First-principles data

orthorhombic CaGa2S4 [Cccm, no. 66]
functional: DFT-r2SCAN
theoretical density: 3.29 g/cm3
decomposition energy (negative if stable): 18 meV/atom
atomisation energy per atom: 4.10 eV atom⁻¹

trigonal BaBi2O6 [P-31m, no. 162], bands: hse06, direction: fastest, kelvin: 300, field: 100, length: 50
functional: ensemble Monte Carlo (on r²SCAN's valleys corrected by HSE06)
peak drift velocity vp of electrons: 1.51 10⁷ cm/s
field strength at which the electron drift velocity rises to 90% of its maximum: 360 kV/cm
drift velocity of electrons in an electric field of 100 kV/cm: 0.64 10⁷ cm/s
mean electron energy ⟨E⟩ (F = 100 kV/cm): 0.051 eV
average electron velocity over the first 50 nm at 100 kV/cm: 0.62 10⁷ cm/s
longitudinal electron mobility (∥ E, Monte Carlo): 79 cm² V⁻¹ s⁻¹

TiV4W [F-43m], (100) surface
functional: DFT-r2SCAN
workfunction: 3.7 eV

TbTeBr [Pmmn]
functional: DFT-HSE06
remark: 4f levels left out
calculated E_gap: 2.1 eV

orthorhombic Mg2CdSe3 [Cmc2_1, no. 36]
functional: G₀W₀@r²SCAN (with r²SCAN's spin-orbit coupling added)
calculated direct QP gap (G₀W₀+SOC): 3.50 eV
calculated energy difference between the lowest direct and fundamental quasiparticle gaps (G₀W₀ including spin–orbit coupling): 0.00 eV

orthorhombic Sc6Pt5Ag [Immm, no. 71]
functional: DFT-r2SCAN
formation energy: -1.1 eV atom⁻¹

monoclinic ScNb2O6 [P2_1/c, no. 14]
functional: DFT-r2SCAN
formation energy: -3.1 eV atom⁻¹

tetragonal Mn6Fe7 [I4/mmm, no. 139]
functional: DFT-r2SCAN
theoretical density: 7.34 g/cm3
decomposition energy (negative if stable): 126 meV/atom
atomisation energy per atom: 3.88 eV atom⁻¹
N(EF): 0.54 per eV per atom

β-Ni2P2O7
functional: r²SCAN+U, with HSE06's ε∞
static relative permittivity: 8

SrFeSbO6 [P312], (11-20) surface
functional: DFT-r2SCAN
remark: may be polar
surface energy per unit area: 1.3 J/m2

hexagonal TaSi2(20-21) surface
functional: r²SCAN+rVV10
workfunction: 4.5 eV
observed: TaSi2 (P6222): work function 4.71 eV (298 K)

tetragonal BaAu2O4 [I4_1/a, no. 88]
functional: DFT-HSE06
calculated direct gap Eg^dir: 3.19 eV
calculated E_gap with SO coupling: 3.09 eV
theoretical density: 9.23 g/cm3
decomposition energy (negative if stable): -183 meV/atom

hexagonal BaPd4Ga6 [P-6m2, no. 187]
functional: DFT-r2SCAN
modulus of rigidity (G): 36 GPa
tensile modulus: 97 GPa

monoclinic Cu2NiSnO4 [P2/m, no. 10]
functional: DFT-r2SCAN
formation energy: -1.2 eV atom⁻¹

orthorhombic ScGe [Cmcm, no. 63]
functional: DFT-PBEsol
room-temperature resistivity: 20 micro-ohm cm

orthorhombic Sr2TmTaO6 [Imm2, no. 44]
functional: DFT-r2SCAN
formation energy: -3.5 eV atom⁻¹

tetragonal CuCrSbO6 [P4_2nm, no. 102]
functional: r²SCAN+U
theoretical density: 6.01 g/cm3
decomposition energy (negative if stable): 55 meV/atom

Pb2Lu2O7 [Fd-3m]
functional: DFT-r2SCAN
B0: 164 GPa

monoclinic Na3InO3 [P2_1/c, no. 14], temperature: 300
functional: DFT-r2SCAN
r2SCAN Boltzmann-transport lattice thermal conductivity κl along the best-conducting direction at 300 K: 1.94 W/(m·K)
Tr(κL)/3 of the isotopically pure material at 300 K (BTE, r2SCAN functional): 1.61 W/(m·K)
fractional four-phonon contribution to the inverse lifetime of heat-carrying phonons at 300 K from Boltzmann transport theory at the r2SCAN level: 21.0 %
Λ50 at 300 K (phonon BTE, r2SCAN): 6.4 nm
a-axis lattice thermal conductivity at 300 K (r2SCAN, phonon BTE): 1.64 W/(m·K)
κ_lat,b (300 K, BTE, r2SCAN): 1.26 W/(m·K)

orthorhombic CaCr2O(PO4)2 [Pnma, no. 62]
functional: r²SCAN+U
calculated direct gap Eg^dir: 2.21 eV

cubic ordered Mg0.75Hg0.25Te [P-43m, no. 215]
functional: DFT-HSE06
phonon thermal conductivity along a at 300 K from the BTE with HSE06 force constants: 3.06 W/(m·K)
HSE06-BTE κl ∥ b at 300 K: 3.06 W/(m·K)
lattice thermal cond. κ_latt ∥ c (T = 300 K, HSE06, Boltzmann eq.): 3.06 W/(m·K)
phonon mean-free-path at a normalised accumulated thermal conductivity of 0.5 at 300 K (Peierls–Boltzmann equation, HSE06): 50.8 nm
directionally averaged lattice thermal conductivity κL of the isotopically pure crystal at 300 K from the HSE06 phonon BTE: 3.12 W/(m·K)
four-phonon scattering rate normalized to the total rate for heat-carrying phonons at 300 K (BTE at the HSE06 level): 21.5 %

orthorhombic CdAsP [I2_12_12_1, no. 24]
functional: DFT-r2SCAN
calculated E_gap: 0.8 eV

monoclinic BaBiO3(31-1) surface [C2/m, no. 12]
functional: r²SCAN+rVV10
surface energy per unit area: 0.8 J/m2

trigonal Sn4Se4Br [P-3m1, no. 164]
functional: r²SCAN+rVV10
intermediate principal plasma energy normalized to the largest: 1
solar absorptance of a flat surface: 64 %
visible light transmittance of a film 10 nm thick: 37 %
LSPR quality factor −ε′/ε″ (λ = 633 nm): 0.00
optical reflectance for 633 nm light: 37 %
difference in %R between polarizations (λ = 633 nm): 3 points

orthorhombic Y4Zn3Ga [Pmm2, no. 25]
functional: r²SCAN, from the Fermi surface
mean plasma frequency: 3.39 eV

monoclinic Bi3ScMo2O12 [C2/c, no. 15]
functional: DFT-r2SCAN
calculated E_gap: 3.1 eV

monoclinic Zr3TiSn4O12 [Pm, no. 6]
functional: DFT-HSE06
formation energy: -2.5 eV atom⁻¹

monoclinic Fe3V(PO4)4 [Pm, no. 6]
functional: Meep, on r²SCAN+U with the gap of HSE06
extinction ratio of the wire grid at 193 nm: 7.5 dB
optical transmission through the wire-grid polarizer (WGP) at 193 nm: 50 %

RhGeAs [P21/c]
functional: r²SCAN+rVV10
magnetic moment: 0.0 μB/atom

orthorhombic SrGa2S4 [Cccm, no. 66]
functional: AMSET without the carriers' screening of phonons (r²SCAN's bands fitted to HSE06's, with spin-orbit coupling)
relative contribution of polar optical phonons to electron scattering in the pure crystal at 600 K: 100 %
ratio of the maximum n-type power factor along the best axis to the worst-axis power factor at the same carrier concentration (AMSET, 600 K): 3.8
n-type PF_max at 600 K (AMSET, best axis): 7.7 μW/(cm K²)
electrical conductivity at an electron concentration of 10¹⁹ cm⁻³ and 600 K (AMSET): 18 S/cm
electron mobility at n = 10¹⁹ cm⁻³ and 600 K (AMSET): 11 cm² V⁻¹ s⁻¹

monoclinic TlMnF4 [C2/c, no. 15]
functional: r²SCAN+U
formation energy: -2.6 eV atom⁻¹

SnGe [F-43m]
functional: DFT-r2SCAN
B0: 54 GPa